{"compound": "(SF3)(BF4)", "space_group": "No. 62", "system": "element: S", "method": "BSE on r²SCAN", "depth of the S K edge's first peak under the conduction band by the Bethe-Salpeter equation [eV]": 7.4, "linear dichroism of the S K edge [Mb]": 2.02}